First-principles data

Nb3MoCu2Al6 (P3m1) was studied in DFT-HSE06 (remark: doubtful: it includes the strain energy of another functional's geometry), where its energy of mixing from Nb2CuAl3 and Mo2CuAl3 in the P63/mmc structure equals -11.91 meV/atom.